Simulation summary

According to r²SCAN, Sc12Co6Al (Im-3) has a Sc 3d PDOS per atom integrated over occupied states of 1.9, an occupied Sc 3d band centre relative to EF of -1.42 eV, a Co 3d PDOS per atom integrated over occupied states of 8.0, an occupied Co 3d band centre relative to EF of -1.90 eV, an Al 3p PDOS per atom integrated over occupied states of 3.0 and an occupied Al 3p band centre relative to EF of -1.57 eV.

At the r2SCAN+U level, AgCu3F7 (C2/m) shows an Ag 4d PDOS per atom integrated over occupied states of 9.9, a centroid of the occupied Ag 4d PDOS (E_VBM = 0) of -0.72 eV, a Cu 3d PDOS per atom integrated over occupied states of 9.1, a centroid of the occupied Cu 3d PDOS (E_VBM = 0) of -4.06 eV, a F 2p PDOS per atom integrated over occupied states of 5.7 and a centroid of the occupied F 2p PDOS (E_VBM = 0) of -4.18 eV.

According to r²SCAN, AgHgVO4 (C2) has a calculated minimum direct band gap with spin-orbit coupling of 2.04 eV.

According to r²SCAN, Ca2RhAuN (P4/mmm) has a formation energy of -0.81 eV/atom.

According to r²SCAN, HfRhIrAl (I-4m2) has a bulk modulus K of 221 GPa.

According to r²SCAN, BaAgAl (C2/m) has a colour parameter L* of 76, a color coordinate a* of 1, a yellowness (b*) of -1 and a CIE 1976 a,b chroma of 2.

At the HSE06 level, C14H14BrN (P-1) shows a calculated band gap of 4.39 eV.

At the r²SCAN level, Li2MgN2H2 (Pbcn) shows a CBM effective mass of 0.41 mₑ.

At the r²SCAN level, Y3RhIn3Sn2 (P-62m) shows an average volume per atom of 24.0 A^3/atom.

According to r²SCAN, DyRh3B (Pm-3m) has a net magnetisation without the 4f contribution of 0.51 μB per formula unit, a magnetization excluding 4f moments of 0.083 T and a Fermi-level spin polarization in percent (4f moments excluded) of 2.

At the r²SCAN level, K2NaPdF6 (I4/mmm) shows a Na quadrupolar coupling magnitude of 1.53 MHz and a highest nuclear quadrupole resonance frequency of sodium of 0.763 MHz.

According to r²SCAN, MgMn2Au4Al (P4/mmm) has a total magnetic moment per atom of 0.00 μB per atom.

At the r2SCAN+rVV10 level, Cs3KAu6S5 (P31m) shows a S 3p PDOS per atom integrated over occupied states of 4.8 and a centroid of the occupied S 3p PDOS (E_VBM = 0) of -2.60 eV.

At the r2SCAN+U+rVV10 level, K2WCl6 (C2/m) shows an electron density-of-states effective mass of 4.2 mₑ, a CB effective density of states at 300 K of 2.1e+20 cm^-3, an energy separation to the next conduction band of the same spin of 0.94 eV, an effective mass of holes of 3.7 mₑ, a mh* (DOS) of 3.4 mₑ and a valence-band effective DOS at 300 K of 1.6e+20 cm^-3.

According to r2SCAN+rVV10 shifted to the HSE06 gap, Ag2CdP2S6 (C2/c) has a direct-transition absorption onset at α = 1 × 10⁴ cm⁻¹ of 3.46 eV, a calculated optical absorption onset relative to Eg of 0.54 eV, a direct-transition absorption onset at α = 10 × 10⁴ cm⁻¹ of 3.90 eV, an absorption coefficient at 589 nm from direct transitions of 0.00 per μm and an ideal solar cell efficiency η (thickness L = 0.5 μm, direct absorption) of 2.1 %.

At the r²SCAN level, HfGeO4 (I41/amd) shows an average partial charge on hafnium by Bader partitioning of 2.81 e, an average partial charge on germanium by Bader partitioning of 2.48 e and an average partial charge on oxygen by Bader partitioning of -1.32 e.